Simulation summary

wurtzite CoO(0001) with 5.7 bridging OH per nm² (a model of cobalt's native oxide), reaction HfCl4 → HfCl3* + Cl* at a full inhibitor layer of (dimethylamino)trimethylsilane (bound by SiMe3(NMe2) + H* → SiC3H9* + C2H7N; 2.8 per nm²), 1.40 nm² cell by r²SCAN+rVV10 -> Bader atomic charge of the Co atom taking part in the reaction, at the transition state 1.28 e, Bader atomic charge of the O atom taking part in the reaction, at the transition state -1.28 e, Bader atomic charge of the Hf atom taking part in the reaction, at the transition state 2.43 e, Bader atomic charge of the Cl atom taking part in the reaction, at the transition state -0.68 e